{"formula": "(0001)-oriented α-Al₂O₃ with its surface hydroxylated to 15.3 bridging OH per nm²", "case": "surface Al atom (bonded to 6 O; 0.9 Å below the surface's top heavy atom; one of 7 alike)", "xc": "r2SCAN+rVV10", "shortest Al–O bond length [Å]": 1.82, "largest bond length d(Al–O) [Å]": 1.95}
{"formula": "Ag_6 cluster on monolayer MoS₂", "case": "unreacted adsorbed state", "xc": "HSE06+D3(BJ)//r2SCAN+rVV10", "remark": "the same calculation in r2SCAN+rVV10 missed its lab check; the flat form isn't level", "energy of the heaped or upright form less the flat-lying form [eV]": -0.29}
{"formula": "parallel bilayer of PtSe2 on HfS2 with its upper layer shifted 5/12 of the cell's long diagonal from AbC CaB stacking", "case": "sites lettered from the bottom, anions in capitals, strained to a common lattice, AbC AbC is at 1/3", "xc": "r2SCAN+rVV10", "remark": "not checked against measurements", "stacking energy relative to AbC AbC [meV per unit cell]": 11.02, "vdW gap d_vdW (atomic plane to atomic plane) [Å]": 3.136, "electrostatic potential step Δφ across the slab (vacuum above minus below) [mV]": -18.7}
{"formula": "In-Ga-O in the amorphous phase (In:Ga at. ratio 2:1)", "case": "O atom (neighbours In at 2.14 Å (which has 3 O), In at 2.17 Å (6 O), In at 2.18 Å (5 O), In at 2.41 Å (6 O); 2.83 Å from the defect) at an O vacancy holding one H (charge 0; as H on metal; the missing O was bonded to 2 In and 2 Ga; nearest metals Ga at 1.9 Å, Ga at 2.1 Å, In at 2.2 Å, In at 2.6 Å and Ga at 3.4 Å)", "xc": "LAK on r2SCAN geometries", "remark": "a learned potential made the glass; it may ionize in a larger cell; this form is never the stable one in HSE06", "s-orbital spin population in the atom's PAW sphere [electrons]": 0.009, "p spin population ρ_p inside the atom's PAW sphere [electrons]": 0.077}
{"formula": "NH₄⁺-assisted Si–O cleavage by aqueous HF₂⁻ in the Si(OSiH₃)F₂-OSiH₃ model of SiO₂", "case": "3 more waters included explicitly, 1 mol dm⁻³ etchant with its components already associated, proceeds associatively", "xc": "PBE0-D3(BJ)/SMD//B3LYP-D4", "remark": "this method missed its lab check", "complexation free energy at 25 °C (reactant complex minus separated reactants) [kJ mol⁻¹]": 26.8, "Gibbs energy of activation Δ‡G for TS1 measured from the isolated reactants (formation of the Si-F bond, 25 °C) [kJ mol⁻¹]": 32.5, "free energy of intermediate 1 (adduct) at 25 °C with respect to the separated reactants [kJ mol⁻¹]": 11.2, "free energy of the second transition state (Si-F bond formation with 3 hydrogen transfers) with respect to the isolated reactants at 25 °C [kJ mol⁻¹]": 41.8, "ΔG of the second intermediate vs. separated reactants (adduct, 25 °C) [kJ mol⁻¹]": 11.2, "Gibbs free energy change from the isolated reactants to transition state 3 (silicon–oxygen bond scission) at 25 °C [kJ mol⁻¹]": 24.3}
{"formula": "amorphous In-Ga-Zn-O (In:Ga:Zn = 1:1:2)", "case": "mean spectrum of 8 random O atoms, non-defective cell, melt-quench realization 1, spectrum broadened by 1 eV, photon energies calibrated using the experimental ZnO peak", "xc": "LAK with a full core hole on r2SCAN geometries", "remark": "such values missed their lab check; a learned potential made the glass", "O K-edge absorption onset at a cross section of 0.25 Mb [eV]": 531.88, "centroid energy of the O K-edge absorption spectrum between 528 and 548 eV [eV]": 538.55, "energy position E_max of the only O K-edge XAS maximum [eV]": 534.4}
{"formula": "aqueous [Au(C2H3N3)(H2O)3]³⁺", "case": "square planar, singlet, ligand bound by 1 ring N, protonated at ring N; ligand, in any protonation state: 1,2,4-triazole", "xc": "ωB97M-V/SMD//B3LYP-D4 with no outer waters", "intrinsic atomic orbital (IAO) charge of the Au atom [e]": 1.57, "intrinsic atomic orbital charge on the 1,2,4-triazole ligand [e]": 0.53, "average intrinsic atomic orbital (IAO) charge per coordinated water molecule [e]": 0.30, "maximum hydrogen IAO charge [e]": 0.483}
{"formula": "gaseous SiH3(hfac)", "case": "name: (hexafluoroacetylacetonato)silane", "xc": "binary-encounter-Bethe (BEB) theory on Hartree-Fock orbitals with an ωB97M-V threshold", "remark": "not checked against measurements", "total electron impact ionisation cross-section at 100 eV [Å²]": 18.2, "total electron impact ionisation cross-section at 200 eV [Å²]": 16.3, "total electron impact ionisation cross-section at 500 eV [Å²]": 10.5, "total electron impact ionisation cross-section at 1000 eV [Å²]": 6.64}
{"formula": "wurtzite GaN", "sg": "P63mc", "case": "Y on Ga's site, charge 0, atom: N with 4 Ga at 1.98 to 1.99 Å and 1 Y at 3.09 Å, 3.1 Å from the defect", "xc": "r2SCAN ΔSCF", "remark": "such values missed their lab check", "binding-energy shift of the N 1s photoemission peak from its position in the defect-free material [eV]": 0.14, "initial-state component of the nitrogen 1s XPS chemical shift, referenced to the defect-free host [eV]": 0.24, "core-hole screening component of the nitrogen 1s XPS chemical shift vs. the defect-free crystal [eV]": -0.10}
{"formula": "the gas-phase dissociative electron attachment e⁻ + TiEtCl3 → TiEtCl2⁻ (rearranged) + Cl", "xc": "r2SCAN-D4//ωB97X-D3(BJ)", "remark": "not checked against measurements", "0 K thermochemical limit for the reaction [eV]": 3.21}
{"formula": "palladium impurity at the CSL Σ9 (221)[11̄0] symmetric tilt boundary in fcc copper", "case": "area per solute atom of 0.77 nm²", "xc": "r²SCAN", "remark": "not checked against measurements", "surface binding energy of the solute relative to a substitutional site in bulk Cu, negative for binding, at the most stable site on either fracture surface [eV]": -0.14}
{"formula": "gadolinium-doped wurtzite Al₀.₈₃Sc₀.₁₇N (2.08% of cation sites)", "case": "unstressed single-domain crystal, disorder represented by a single Al₃₉Sc₈GdN₄₈ quasirandom cell", "xc": "r²SCAN", "remark": "the same calculation in r2SCAN+rVV10 missed its lab check", "33 component of the piezoelectric strain tensor d [pm/V]": 10.0, "31 component of the piezoelectric strain tensor d [pm/V]": -3.9, "15 component of the piezoelectric strain tensor d [pm/V]": -2.9, "clamped-film piezoelectric coefficient d33,f along c [pm/V]": 6.60}
{"formula": "a-Si₃N₄ slab terminated by NH₂ (4.3 nm⁻²) and NH (4.3 nm⁻²)", "case": "reaction [C2H3O2]* + Ru(dmpd)2 → dmpd* + [C2H3O2]Ru(dmpd) (Ru(dmpd)2 = bis(2,4-dimethylpentadienyl)ruthenium) at a full inhibitor layer of acetic acid (bound by AcOH + NH2* → C2H3O2* + NH3; 4.3 per nm²), surface cell area 1.16 nm², p = 10 Pa", "xc": "transition-state theory on HSE06-D3(BJ)//r2SCAN+rVV10", "remark": "not checked against measurements; from a constrained structure, not a true saddle; its edge-sharing tetrahedra may be unusually reactive; one patch of a glass that a learned potential made; the slab has a lower form; with estimated vibrations", "log10 of the rate constant from the adsorbed state in s⁻¹ at 250 °C": -43.5}
{"formula": "adsorbed CN on the Al/Rh-terminated (110) surface of RhAl", "case": "simulation cell of 1.01 nm² in the surface plane", "xc": "rev-vdW-DF2", "remark": "the surface itself rearranges; lies above a mixture of thinner and denser layers in rev-vdW-DF2; may be far too high, as forms that rebuild the surface were set aside", "work function at a coverage of 9.9 per nm² [eV]": 8.56, "average Bader charge per adsorbate at a coverage of 9.9 nm⁻² [e]": -0.75}
{"formula": "gaseous GeFCl2", "case": "name: dichlorofluorogermyl radical", "xc": "ωB97X-D3(BJ)", "harm. freq. (mode 1/6, ascending) [cm^-1]": 132, "harm. freq. (mode 2/6, ascending) [cm^-1]": 186, "harm. freq. (mode 3/6, ascending) [cm^-1]": 204, "harm. freq. (mode 4/6, ascending) [cm^-1]": 417, "harm. freq. (mode 5/6, ascending) [cm^-1]": 450, "harm. freq. (mode 6/6, ascending) [cm^-1]": 706}
{"formula": "gas-phase reaction BH2I → BH + HI", "xc": "CCSD(T)//PBE0-D3(BJ)", "remark": "not checked against measurements; the saddle lies below the separated products", "enthalpy of activation, ΔH‡, at T = 298 K for one step [kJ mol⁻¹]": 393.4}